| formula | symmetry | system | functional | result |
|---|---|---|---|---|
| AlC₂LiN₄ | I4̄2d, no. 122 | - | B3LYP | net magnetic moment 0.00 μB per atom |
| sodium cadmium tin oxide Na₂Cd₃SnO₆ | Fddd, no. 70 | - | r2SCAN meta-GGA | volume 12.5 Å³ per atom |
| Hg6TeO6F6 | R-3 | - | r2SCAN meta-GGA | volume 14.2 Å³ per atom |
| Co₂NPV₃ | Fd3̄m, no. 227 | - | r2SCAN meta-GGA | volume 10.5 Å³ per atom |
| Zr₃Ag intermetallic | Pm3̄m, no. 221 | (3 1 0) surface | r²SCAN+rVV10 | surface energy 1.95 J/m² |
| B₂Cs₃O₆Sc | P2₁/c, no. 14 | - | r2SCAN meta-GGA | computed band gap 4.10 eV |
| IrBO3 | P63/m | (10-10) surface | r2SCAN meta-GGA | ionization potential 5.82 eV |
| silver gold tantalum telluride Ag₂AuTaTe₄ | P4̄2m, no. 111 | (1 0 2) surface | r²SCAN+rVV10 | surface energy 0.54 J/m² |
| O₄₀Sn₁₆Te₇ | P1, no. 1 | - | r²SCAN+rVV10 | formation energy -1.67 eV per atom |
| SbSe₂ | P3̄m1, no. 164 | - | r²SCAN+rVV10 | net magnetic moment 0.00 μB per atom |
| Cu₄SSe₃ | P3m1, no. 156 | - | r²SCAN+rVV10 | contrast of the reflectance between polarisations at 1064 nm 3 points |
| NiAlGe | F-43m | (100) surface, no spin | r2SCAN meta-GGA | work function 4.27 eV |